SiH3N(CH3)2 adsorbed on Si-terminated MnP-type RhSi(011) (axes b < a < c) precovered with 3.8 PF3 per nm², lateral cell area: 1.58 nm² by rev-vdW-DF2 (remark: the layer rearranges into a higher form than its reference, and a lower one may exist; an adsorbed state may be short-lived; it may split as it lands) → r_max(Si–H), adsorbate-internal bonds 1.78 Å